Calculated properties

r²SCAN run on ordered Ga₀.₆Al₀.₄As (1 0 0) in I4̄m2, No. 119, 6.0 Å film finished: theoretical direct gap E_g,dir = 0.964 eV [experiment: Ga0.6Al0.4As (alloy, F-43m): band gap = 1.92 eV (film, 296 K, band-edge photoluminescence peak energy, composition by AES)]
r²SCAN run on Mg₃Sc₄Cu in P4/mmm, No. 123, Cd at the Mg position (13-fold site), 1 in 12 finished: a-axis length = 3.271 Å, cell parameter along the c axis = 16.24 Å, mean dopant–neighbour distance over the 13 closest atoms = 3.231 Å, change in cell volume per atom = -0.713 %
PBEsol run on MgTi₂Ir₂Co₂Al in P4̄m2, No. 115, Zn at the Al position, 1 in 4 finished: N(E) within ~0.4 eV of E_F = 0.449 states/eV per atom, spin polarization near the Fermi level = 32.60 %, total spin moment per cell = 2.897 μ_B, largest atomic spin magnetic moment = 0.469 μ_B
MACE-MPA-0 (machine-learned potential) run on BaRu₂Ge₂ in Fddd, No. 70 finished: heat of formation = -0.46 eV atom⁻¹
HSE06 run on SrV2O6 in C2/m, (110) surface, 6.7 Å film (remark: doubtful: the cells may differ in a second way, such as a distortion that only some of them made, so their differences needn't come from the stated change) finished: ionization energy = 7.75 eV
HSE06 run on InBi3Te4 in I4/mmm, (100) surface, 6.4 Å film finished: electron work function = 3.74 eV
SevenNet-l3i5+D3(BJ) (machine-learned potential) run on SbSBr in Pnma, No. 62, neutral S antisite on the Sb site, 24-atom cell, from the pure elements finished: formation enthalpy = 1.57 eV
PBEsol+DMFT run on IrCo₅ in P6̄2m, No. 189 finished: long-time d-shell moment in the paramagnet (maximum over sites) = 0.719 μ_B, highest instantaneous on-site magnetic moment of the d electrons = 1.628 μ_B
MS-B86bl run on ScPdAg in Cmcm, No. 63, neutral vacant Sc site, 36-atom cell finished: N(E) within ~0.4 eV of E_F = 0.456 states/eV per atom
HSE06 run on ZrP₂O₇ (0 0 1) in Pnnm, No. 58, 10.9 Å film finished: theoretical direct gap E_g,dir = 4.463 eV
PBEsol run on In₃Se₂S₂ (1 1 0) in C2/m, No. 12, 14.8 Å film finished: surface energy per unit area = 0.44 J m⁻²
HSE06 run on VPdAu in I4mm, No. 107 (remark: doubtful: it includes the strain energy of another functional's geometry) finished: heat of formation = -0.12 eV atom⁻¹
r²SCAN run on CrCoGe in P6₃/mmc, No. 194, Al at the Ge position, 1 in 12 finished: substitution energy E_sub = -0.05 eV
r²SCAN run on FeCo₄Pt₆Cu in Pmm2, No. 25 finished: magnetic moment per atom = 1.13 Bohr magnetons per atom
LDA run on calcium titanate-type MgAl₂O₄, Au at the Mg position, 1 in 10 (remark: doubtful: it includes the strain energy of another functional's geometry) finished: substitution energy E_sub = 8.39 eV
PBEsol run on RuFeCoGa in F4̄3m, No. 216 finished: N(E) within ~0.4 eV of E_F = 0.797 states/eV per atom, spin polarization near the Fermi level = 23.61 %, Hill shear modulus = 87.98 GPa, Hill-averaged Young's modulus = 233.4 GPa, C11 = 290.9 GPa, C12 = 190.6 GPa
HSE06 run on TiCu3O4 in P2/m, neutral O vacancy (3-fold site), 32-atom cell finished: theoretical largest E_g near the Fermi energy = 0.863 eV, theoretical energy gap between occupied and unoccupied states = 0.863 eV, total spin moment per cell = 2 μ_B, largest atomic spin magnetic moment = 0.739 μ_B [experiment: undoped TiCu3O4 (phase not stated): optical gap = 2.15 eV ((Ahν)^1/2 plot, UV-Vis DRS Tauc plot)]
HISS run on Sn₂Se₃ in R3̄m, No. 166, free-standing 2D crystal, 3 layers finished: electron work function = 5.19 eV
r²SCAN run on NaGaAs (0 0 1) in C2/m, No. 12, 7.1 Å film finished: theoretical band gap = 0.86 eV
r²SCAN run on Mg₂ZrTiO₆ in P4mm, No. 99, vanadium at the Ti position, 1 in 4 finished: theoretical largest E_g near the Fermi energy = 1.685 eV, theoretical energy gap between occupied and unoccupied states = 1.542 eV
PBEsol run on Ca₃Cu₂Zn₂P₄ in P3̄m1, No. 164, neutral Zn antisite on the P site (4-fold site), 44-atom cell, from the pure elements (remark: doubtful) finished: formation enthalpy = 2.63 eV
HSE06 run on Ti₂GaN MAX phase, Mn at the Ti position, 1 in 16 finished: N(E) within ~0.4 eV of E_F = 0.278 states/eV per atom, spin polarization near the Fermi level = -8.11 %, total spin moment per cell = 4.218 μ_B, largest atomic spin magnetic moment = 3.916 μ_B
r2SCAN+rVV10 run on Ba₃NiO₄ in R3̄c, No. 167, Al at the Ni position, 1 in 4 finished: total spin moment per cell = 5 μ_B, largest atomic spin magnetic moment = 1.304 μ_B
optB88-vdW run on Pt₃S₂Se₂Te₂ in C2/m, No. 12, neutral Se antisite on the Te site, 27-atom cell finished: N(E) within ~0.4 eV of E_F = 0.241 states/eV per atom